Simulation summary

WC predicts that an atomically thin sheet of Ta2MoWS8 (remark: doubtful: it includes the strain energy of another functional's geometry) has a ΔE_mix vs. isostructural 2D TaWS4 and 2D TaMoS4 of -0.758 meV atom⁻¹.